Calculated properties

DFT (r2SCAN) predicts that Ni3Ti2Si (P6_3/mmc) (remark: metallic, and in good metals electrons carry most of the heat) has a Pugh's ratio B/G of 1.82, a longitudinal sound velocity vL of 7.14 km s⁻¹, a transverse speed of sound of 4.02 km s⁻¹, an average sound speed v_avg of 4.47 km s⁻¹, a characteristic Debye temperature Θ of 576 K and a minimum lattice thermal conductivity of 1.6 W/(m K).
DFT (r2SCAN) gives Sc3CSe (Cmcm) a Pugh's ratio B/G of 1.45, a longitudinal sound velocity vL of 6.53 km s⁻¹, a transverse speed of sound of 3.91 km s⁻¹, an average sound speed v_avg of 4.33 km s⁻¹, a characteristic Debye temperature Θ of 499 K and a minimum lattice thermal conductivity of 1.2 W/(m K).